Simulation summary

At the DFT (PBEsol) level, an α-In2Se3-type monolayer of Ga2Se2Te (Se-Ga-Se-Ga-Te from the bottom) (the polar form is the one with its fourfold metal below, in a form with sixfold metals and the middle anion centred (AbCaB), on its own relaxed lattice) (remark: not checked against measurements; rough, as the gap is nearly or fully closed; the gap closes away from the polar form, so it's sensitive to the k-mesh) shows a total energy referenced to the polar state of 226.59 meV per 5-atom cell.